DFT results

DFT-PBE run on Sr2MoMnO6 (space group P4/mmm) (remark: doubtful: it includes the strain energy of another functional's geometry) finished: formation energy per atom = -2.36 eV/atom